DFT results

RPBE on r2SCAN geometries predicts that vacancy-mediated Pt diffusion in zirconium monocarbide (ZrC) in Fm-3m, #225 (on Zr's site, paired with a vacancy of Zr) (remark: the same calculation in r2SCAN missed its lab check; a lower path may be missing) has an activation energy of diffusion at a fixed vacancy concentration of 2.92 eV.
RPBE on r2SCAN geometries predicts that vacancy-mediated Pd diffusion in zirconium mononitride (ZrN) in Fm-3m, #225 (on N's site, paired with a vacancy of N) (remark: the same calculation in r2SCAN missed its lab check) has an activation energy of diffusion at a fixed vacancy concentration of 3.09 eV.
optB86b-vdW on r2SCAN geometries predicts that vacancy-mediated Zr diffusion in titanium disilicide (TiSi2) in Cmcm, #63 (on Ti's site, paired with a vacancy of Ti, axes a < c < b) (remark: the same calculation in r2SCAN missed its lab check; an upper bound) has an activation energy of diffusion at a fixed vacancy concentration of 5.30 eV.
RPBE on r2SCAN geometries gives Ir migration by the vacancy mechanism in Ni3Si in Pm-3m (on Ni's site, paired with a vacancy of Ni) (remark: the same calculation in r2SCAN missed its lab check) an activation energy of diffusion at a fixed vacancy concentration of 1.06 eV.
r2SCAN meta-GGA predicts that vacancy-mediated vanadium diffusion in Ru2Al3 in I4/mmm, #139 (on Al's site, paired with a vacancy of Al) (remark: this method missed its lab check) has an activation energy of diffusion at a fixed vacancy concentration of 1.04 eV.
RPBE on r2SCAN geometries predicts that vacancy-mediated Mn diffusion in dimolybdenum carbide (Mo2C) in Pbcn, #60 (on Mo's site, paired with a vacancy of Mo, axes a < c < b) (remark: the same calculation in r2SCAN missed its lab check; a lower path may be missing) has an activation energy of diffusion at a fixed vacancy concentration of 2.40 eV.
r2SCAN meta-GGA gives vacancy-mediated Ga diffusion in molybdenum disilicide (MoSi2) in I4/mmm, #139 (on Si's site, paired with a vacancy of Si) (remark: this method missed its lab check; may not be converged with the cell's size) an activation energy of diffusion at a fixed vacancy concentration of 0.79 eV.
RPBE on r2SCAN geometries predicts that Hf migration by the vacancy mechanism in RuTi in Pm-3m (on Ti's site, paired with a vacancy of Ti) (remark: the same calculation in r2SCAN missed its lab check) has an activation energy of diffusion at a fixed vacancy concentration of 2.48 eV.